First-principles data

| compound | space group | system | method | remark | result |
|---|---|---|---|---|---|
| TmSeO3Cl | Pnma | (010) surface, 6.9 Å film | HSE06 hybrid DFT | - | theoretical band gap 4.51 eV |
| monoclinic K2BF6 (010) | Cm, no. 8 | 5.2 Å thick | DFT (PBEsol) | - | density of states within about 0.2 eV of the Fermi level 0.616 states/eV per atom |
| tetragonal Hf3Mn2Pd (110) | P4/mmm, no. 123 | 4.5 Å thick | HSEsol | doubtful: it includes the strain energy of another functional's geometry | surface energy 1.46 J/m² |
| Cu3AlIn2Se6 | C2 | - | rVV10 | - | formation energy -0.32 eV per atom |
| Y2C3N6 | C2/m | Mn substituting for Y, 1 in 6 | AM05 | doubtful: it includes the strain energy of another functional's geometry | substitution energy 6.44 eV |
| tetragonal PtNi3 (100) | I4/mmm, no. 139 | 3.6 Å thick | optB88-vdW | doubtful: it includes the strain energy of another functional's geometry | surface energy 2.46 J/m² |
| Hf3Pd2NiGaAl2 | Amm2 | (010) surface, 6.1 Å film | DFT (PBEsol) | - | surface energy 2.21 J/m² |
| tetragonal BaRu2BP | I4mm, no. 107 | - | DFT (PBEsol) | - | elastic constant C33 108.2 GPa; elastic constant C44 29.79 GPa; Poisson's ratio (Hill average) 0.266; longitudinal speed of sound in a polycrystal 4.875 km/s; transverse speed of sound in a polycrystal 2.752 km/s; elastic Debye temperature 346.3 K |
| tetragonal Li2TlAsS4 | I-42m, no. 121 | - | MS-PBEl | - | formation energy -0.66 eV per atom |
| V2Ru2Ga | Cmcm | - | OFR2 | - | density of states within about 0.2 eV of the Fermi level 0.473 states/eV per atom |
| tetragonal IrCo5Ni (100) | I4mm, no. 107 | 6.3 Å thick | DFT (PBEsol) | - | density of states within about 0.2 eV of the Fermi level 1.235 states/eV per atom; spin polarisation near the Fermi level -49.05 %; largest spin moment on one atom 1.916 μB |
| RhClI2 | C2/m | sheet, 2 layers | HSE12s | - | ionization energy 6.56 eV |
| orthorhombic BaPt2Cu2Au | Cccm, no. 66 | - | DFT-LDA | - | formation energy -0.31 eV per atom |
| Mg6Ag2Ga | P-3m1 | neutral Ag-on-Mg antisite (next to 4 Ag, 3 Ga and 7 Mg), 36-atom cell, from the pure elements | rVV10 | doubtful: it includes the strain energy of another functional's geometry | formation energy 0.25 eV |
| tetragonal Ra2TeH2 (101) | I4/mmm, no. 139 | 12.7 Å thick | PET-MAD-S 1.6 (machine-learned potential) | - | surface energy 0.50 J/m² |
| Pd9CuBi2 | P4/mmm | Ni substituting for Pd (site 4 of 4), 1 in 18 | HISS | - | density of states within about 0.4 eV of the Fermi level 0.301 states/eV per atom; spin polarisation near the Fermi level -1.52 %; net spin moment of the cell 1.052 μB; largest spin moment on one atom 0.969 μB |
| CaYPt4Sn2 | P-6m2 | (11-20) surface, 9.0 Å film | HSE06 hybrid DFT | - | theoretical band gap 0.00 eV |
| tetragonal TaCu2Al | P4mm, no. 99 | - | DFT (PBEsol) | - | theoretical band gap 0.00 eV |
| Zr4IrPt | P4/mcc | neutral Pt interstitial, 24-atom cell | vdW-DF-C09 | doubtful: the average over energy may be far from the value at the Fermi level itself, and can even change the other way | density of states within about 0.4 eV of the Fermi level 1.037 states/eV per atom |
| PdCo3SiGe3 | Cm | (010) surface, 5.4 Å film | HSE12s | doubtful: it includes the strain energy of another functional's geometry | surface energy 1.53 J/m² |
| monoclinic Sn6Se3S2 | C2/m, no. 12 | - | PET-OMAD-S (machine-learned potential) | - | formation energy -0.35 eV per atom |
| tetragonal SrRhNiSb2 (100) | P4/nmm, no. 129 | 4.5 Å thick | HSE06 hybrid DFT | - | theoretical band gap 0.00 eV |
| ullmannite-type IrSbSe | - | - | PET-MAD-S 1.6 (machine-learned potential) | - | formation energy -0.54 eV per atom |
| monoclinic Tl2Fe3S4 | C2/m, no. 12 | neutral Fe_{Tl} center, supercell size: 36 atoms | r2SCAN+rVV10 | - | density of states within about 0.4 eV of the Fermi level 0.444 states/eV per atom; spin polarisation near the Fermi level -23.55 %; net spin moment of the cell 48.9 μB; largest spin moment on one atom 3.406 μB |